{"formula": "CoAl2O4", "sg": "Fd-3m", "case": "neutral Al-on-Co antisite, 28-atom cell, from the pure elements", "xc": "DFT-LDA", "formation energy [eV]": -4.60}
{"formula": "ilmenite-type magnesium metastannate(11-20) surface", "case": "5.3 Å film", "xc": "DFT (PBEsol)", "computed min. direct gap [eV]": 2.113}
{"formula": "Hf3N4Nb(100) surface", "sg": "C2/m", "case": "15.5 Å film", "xc": "DFT (PBE)", "WF [eV]": 4.07}
{"formula": "zinc telluride(110) surface", "case": "6.4 Å film", "xc": "CHGNet 0.3.0 (machine-learned potential)", "surface energy σ [J/m^2]": 0.09, "experiment": "surface energy 0.56 J/m² ((110) face, fracture energy, fracture experiments)"}